{"compound": "La8O4SeS7", "space_group": "P1", "method": "DFT (PBEsol)", "mixing enthalpy with respect to P21/c La₂OSe₂ and P21/c La₂OS₂ [meV per atom]": 4.478}